Calculated properties

compound & symmetry & system & method & remark & Sharvin conductance per unit width with EF shifted by -0.2 eV [G₀/nm] & Sharvin conductance per unit width with EF shifted by -0.1 eV [G₀/nm] & Sharvin conductance per unit width with EF shifted by +0.1 eV [G₀/nm] & Sharvin conductance per unit width with EF shifted by +0.2 eV [G₀/nm] \\
\hline
Pt2Si & I4/mmm & free-standing 1.83 nm thick (112) film, 9 atomic layers, 300 K, current along [1-10] & PBEsol on rescaled r2SCAN geometries & not checked against measurements & 8.14 & 8.21 & 8.81 & 9.48 \\